DFT results

- the reaction Co(CO)3(NO)* + O* → Co(CO)2(NO)* + CO2* on Co(0001): harmonic transition-state theory on rev-vdW-DF2 (remark: this method missed its lab check on barriers; a ligand is bound by another atom than usual; only an estimate, as no saddle converged) log10 of the forward rate constant in s⁻¹ at 200 °C, per site at unit coverages -3.3, log10 of the forward rate constant in s⁻¹ at 300 °C, per site at unit coverages -0.2, log10 of the forward rate constant in s⁻¹ at 400 °C, per site at unit coverages 1.9